Calculated properties

r²SCAN gives an O atom (neighbours Ga at 1.83 Å (which has 4 O), Ga at 1.94 Å (5 O), In at 2.17 Å (5 O); 3.33 Å from the defect) at an O vacancy (charge +1; the missing O was bonded to 2 In and 2 Zn; nearest metals In at 1.9 Å, In at 2.3 Å, Zn at 2.3 Å, Zn at 2.4 Å and Zn at 3.4 Å) in amorphous In-Ga-Zn oxide (In:Ga:Zn = 1:3:2) (remark: not checked against measurements; a learned potential made the glass; this form is never the stable one in HSE06) an isotropic ¹⁷O hyperfine coupling of -42.4 MHz, a principal ¹⁷O hyperfine value (smallest in size) of -34.0 MHz, a principal ¹⁷O hyperfine value (middle in size) of -34.2 MHz and a principal ¹⁷O hyperfine value (largest in size) of -59.0 MHz. GGA-PBEsol gives interfacial Si at coincident Mo(110)/w-AlN(000-1) (N-terminated) (1 solute per 0.84 nm², 6:5 surface unit cell match, twist angle 19.5°, AlN strain 1.4% and -0.6%) (remark: the same calculation in r2SCAN missed its lab check; an idealized interface, with no sites tried inside the AlN; includes a transfer of charge that parted faces wouldn't have) a Rice-Wang change in the work of separation per solute atom (negative if embrittling) (solute on the AlN fracture surface) of -3.57 eV. r²SCAN gives an O atom (bonded to 1 In and 3 Zn; 3.90 Å from the defect) at interstitial H (charge -1; as H on metal; nearest metals In at 1.8 Å, In at 2.0 Å, Zn at 3.0 Å, Zn at 3.0 Å and Zn at 3.2 Å) in amorphous oxide with a metal composition of In:Ga:Zn = 1:1:4 (remark: not checked against measurements; a learned potential made the glass; usually not the lowest form at this charge; includes a lasting rearrangement of the glass; without the cell's charged background, about 0.2 eV higher per unit of positive charge; with the core hole its sign may differ) an initial-state O 1s binding-energy shift (relative to its element's mean in the defect-free film) of 0.05 eV and an initial-state O 1s binding-energy shift (relative to the same atom without the defect) of 0.07 eV. transition-state theory on RPBE//r²SCAN+rVV10 predicts that the reaction SiH2Cl* → SiH2* + Cl* (decomposition of an adsorbed fragment; the group's Cl moves to a surface Si atom that is three or more bonds from its site, and its Si atom bonds to a surface Si atom that is bonded to its site) at two neighbouring rebonded atoms at a step's foot (Si-SiH2Cl and Si-Cl) on rebonded SB step model of otherwise clean Si(001)-(2 × 1) (slab model with a 4.73 nm² lateral cell) (remark: r2SCAN+rVV10 missed its lab check on barriers; a bare dimer is flat rather than buckled in some state; its electronic state is in doubt; the steps were kept buckled, though a level form with spins is lower in some methods) has a log10 of the rate constant of crossing the barrier in s⁻¹ (400 °C) of 4.9, a log10 of the rate constant of crossing the barrier in s⁻¹ (600 °C) of 6.8, a log10 of the rate constant of crossing the barrier in s⁻¹ (800 °C) of 8.0 and a log10 of the rate constant of crossing the barrier in s⁻¹ (1000 °C) of 8.8. transition-state theory on rev-vdW-DF2//r²SCAN+rVV10 gives the reaction O-H* + Hf(MeCp)2Me(OMe) → O-Hf(MeCp)2Me* + MeOH (Hf(MeCp)2Me(OMe) = methoxo(methyl)bis(methylcyclopentadienyl)hafnium) at a full inhibitor layer of (dimethylamino)trimethylsilane (bound by SiMe3(NMe2) + H* → SiC3H9* + C2H7N; 2.5 per nm²) on a-HfO2 with a surface OH coverage of 6.7 per nm² (supercell area 1.19 nm², p_gas = 10 Pa) (remark: not checked against measurements; a surface atom is drawn up, over an unknown barrier; an unconfirmed saddle; one patch of a glass that a learned potential made; with estimated vibrations) a log10 of the net rate per site in s⁻¹, ignoring competing reactions (150 °C) of -24.5, a log10 of the net rate per site in s⁻¹, ignoring competing reactions (250 °C) of -20.6 and a log10 of the net rate per site in s⁻¹, ignoring competing reactions (350 °C) of -17.9. r²SCAN gives an O atom (bonded to 2 Ga and 1 Zn; 3.18 Å from the defect) at an O vacancy holding one H (charge +1; as H on metal; the missing O was bonded to 2 Ga and 1 Zn; nearest metals Ga at 1.8 Å, Ga at 2.0 Å, Zn at 2.7 Å, Zn at 2.9 Å and Zn at 3.2 Å) in amorphous phase of InGaZnO4 (3 K/ps quench) (remark: such values missed their lab check; a learned potential made the glass) a quadrupole coupling C_Q of ¹⁷O of 4.58 MHz and a field-gradient asymmetry η of 0.60. ωB97M-V//ωB97X-D3(BJ) gives the gas-phase ligand-exchange reaction SiHCl3 + Al(C2H5)3 → SiCl3CH2CH3 + AlH(C2H5)2 a Eckart tunneling factor at the highest transition state (100 °C) of 1, a Eckart tunneling factor at the highest transition state (200 °C) of 1, a Eckart tunneling factor at the highest transition state (300 °C) of 1 and a Eckart tunneling factor at the highest transition state (400 °C) of 1. r²SCAN ΔSCF on r²SCAN+rVV10 geometries predicts that a C atom (in C8H10O2Ru; bonded to 2 H, C and Ru; one of 2 alike) of the adsorbed product of the step Ru(dmbd)(CO)3 → Ru(dmbd)(CO)2* + CO* (dmbd = 2,3-dimethylbutadiene) on clean (0001) surface of cobalt (areal coverage of 1.19 per square nanometer) (remark: its lab check passed, but had no case like this; the product may have lower forms) has a core-level C 1s binding energy (from the Fermi level, calibrated to one measured line) of 283.42 eV. r²SCAN on r²SCAN+rVV10 geometries gives a Cl atom (in CH3Cl2Si; bonded to Si) of reacted SiMeCl3 (split into CH3Cl2Si (on Ir and O) and Cl (on Ir)) on Ir(111)-(2×2)-O (θ = 1/4, fcc sites) (areal coverage of 0.98 per square nanometer) (remark: other products may be lower) a Bader charge of Cl (ground state) of -0.75 e, a Bader charge of Cl (with the core hole, counting its charge) of -0.02 e and an adsorbate's gain of Bader electrons with the core hole (which overstates the charge transfer) of 0.45. r²SCAN gives an H atom (neighbours Ga at 1.59 Å (which has 3 O), Ga at 1.86 Å (3 O); nearest O at 2.35 and 2.47 Å) at an O vacancy holding one H (charge 0; as H on metal; the missing O was bonded to 3 Ga; nearest metals Ga at 1.8 Å, Ga at 1.9 Å, Ga at 2.3 Å, Ga at 2.9 Å and Ga at 3.3 Å) in a-Ga-Zn-O (cation ratio Ga:Zn = 5:1) (remark: not checked against measurements; a learned potential made the glass; this form is never the stable one in HSE06) an isotropic ¹H hyperfine coupling of -1.1 MHz, a principal ¹H hyperfine value (smallest in size) of 1.5 MHz, a principal ¹H hyperfine value (middle in size) of -2.2 MHz and a principal ¹H hyperfine value (largest in size) of -2.7 MHz. a collision-limit estimate on PBE0-D3(BJ) gives the gas-phase reaction InMe2(NH2) → InMe2 + NH2 (remark: not checked against measurements) a log10 of an upper bound on the high-pressure rate constant in s⁻¹ (200 °C) of -15.9, a log10 of an upper bound on the high-pressure rate constant in s⁻¹ (300 °C) of -10.0 and a log10 of an upper bound on the high-pressure rate constant in s⁻¹ (400 °C) of -5.8. DFT-LDA gives a two-dimensional NbOCl2 monolayer with the NbOI2-type lattice (biaxial strain of -4%, optimized from a polar starting geometry) (remark: the same calculation in r2SCAN+rVV10 missed its lab check; it has no polar well) a polar displacement of the metals along the metal-oxygen chain axis of 0.000 Å. r²SCAN+rVV10 predicts that antipolar ZrO2 (orthorhombic, Pbca, No. 61) with site occupancies of 12.5% La (cation) and 6.25% F (anion) (no applied stress, one SQS realization with cell contents Zr28La4O60F4) has a mean Bader charge of La of 2.17 e, a mean Bader charge of Zr of 2.69 e, a mean Bader charge of O of -1.34 e and a mean Bader charge of F of -0.81 e. PBE0-D3(BJ)/SMD//B3LYP-D4 gives the aqueous cleavage of the Ge-O bond of GeH3-OH by HF (3 further explicit waters, etchant at 1 mol/L, associative path) (remark: this method missed its lab check; the change with temperature is unreliable) a log10 of the Eyring rate per bond in s⁻¹ (80 °C, 1 mol/L of etchant) of 2.4. ωB97M-V//ωB97X-D3(BJ) predicts that the EI fragmentation NiO + e⁻ → O⁺ + Ni + 2e⁻ in the gas phase (remark: not checked against measurements; the double hybrid and the other functionals disagree) has a thermochemical threshold energy at 0 K of 17.43 eV. DFT-LDA predicts that Mn at the Σ3 (111)[1-10] symmetric tilt grain boundary in bcc Mo (substituting for Mo, 1.45 solute atoms per nm²) (remark: the functionals differ on the solute's moment) has a magnetic moment of the Mn solute of 0.00 μB. optB88-vdW//r²SCAN+rVV10 predicts that the reaction MoO2Br2 → MoOBr2* + O* on bare ruthenium(0001) (1.01 nm² of surface per supercell) (remark: r2SCAN+rVV10 missed its lab check on barriers; a higher saddle may lie on the way; a lower path may exist; a structure isn't fully relaxed) has a transition-state energy (relative to the separated reactants) of -2.17 eV. r²SCAN+rVV10 gives the reaction Si-CH3 + HF → Si-F + CH4 of one molecule with one Si-CH3 bond in amorphous SiCN:H dielectric whose H atomic fraction is 39% (represented by Si36N22C28H54) (one representative 1.86 Å Si–C bond, first shell of attacked Si: 3 N + 1 C, of leaving C: 3 H + 1 Si at 109°, 112° and 113° from the bond, values for the reacted structure) (remark: the glass is a bond-switching model) a distance from the attacked Si to the molecule's F of 1.61 Å. r²SCAN with HSE06 band edges predicts that Cu at an interstitial site (Cu_i) in anosovite-type N5Ta3 (remark: a lower state may be missing; such peaks were too low in GaN) has an emission peak if radiative (electron capture at charge +2) of 1.24 eV. r²SCAN gives a substitutional Au impurity at the Hf site (Au_Hf) in HfO4Zr (Pc, #7) (defect with net charge +1 in the polar orthorhombic polymorph, (001) planes occupied alternately by hafnium and zirconium) (remark: such values missed their lab check) an initial-state O 1s binding-energy shift from the perfect crystal (one atom 2.0 Å from the defect's centre, the 3rd highest in value of 3 sorts there) of 1.00 eV, an initial-state O 1s binding-energy shift from the perfect crystal (one atom 2.0 Å from the defect's centre, the 2nd highest in value of 3 sorts there) of 1.31 eV, an initial-state O 1s binding-energy shift from the perfect crystal (mean over 2 atoms 2.0 Å from the defect's centre, the highest in value of 3 sorts there) of 1.40 eV, an initial-state O 1s binding-energy shift from the perfect crystal (one atom 2.1 Å from the defect's centre, the lower in value of 2 sorts there) of 0.90 eV, an initial-state O 1s binding-energy shift from the perfect crystal (one atom 2.1 Å from the defect's centre, the higher in value of 2 sorts there) of 0.97 eV and an initial-state O 1s binding-energy shift from the perfect crystal (one atom 2.9 Å from the defect's centre) of -0.45 eV. r²SCAN+rVV10 gives zb-Ga0.75Sc0.25N:O (12.5% of anion sites) with compensating cation vacancies (4.17% of cation sites) (no applied stress, one SQS realization with cell contents Ga34Sc12N42O6) a volume per cation site of 24.01 Å³. ωB97M-V//ωB97X-D3(BJ) predicts that the gas-phase dissociative electron attachment e⁻ + CoCp → Co⁻ + Cp (remark: not checked against measurements) has a thermochemical threshold energy at 0 K of 2.08 eV. ωB97M-V//ωB97X-D3(BJ) gives the gas-phase dissociative electron attachment e⁻ + BCl2Br → BCl2 + Br⁻ (remark: not checked against measurements) a thermochemical threshold energy at 0 K of 1.05 eV. HISS gives Si_2O≡Si dangling bond near the Si(001)/HfO2 interface (0.4 Å into the Si from interface 1, the upper (001) face of Si against HfO2, total charge +1, reaction: among the atoms of Si-H + H in a bond of the channel, a step that breaks Si-H, Si-O and Si-H and forms Si-Si, Si-H, O-H and Hf-O) (remark: one path at one site in one model; a more direct path may be much lower; not checked against measurements) an energy of the transition state relative to the neutral dangling bond alone, H2 in the gas and a hole at the valence edge of Si of 0.30 eV.